crystal; case; theory; remark; energy of the 0/-1 transition level relative to the valence-band edge of Si0.75Ge0.25 [eV]
Si dangling bond (backed by three Si) with B in place of the Si near the interface of SiO2 on Si0.75Ge0.25(001) strained to Si; depth in Si0.75Ge0.25 = 0.8 Å, relative to interface 2; DFT (r2SCAN); "one site in one model; the same calculation in HSE06 missed its lab check"; 0.30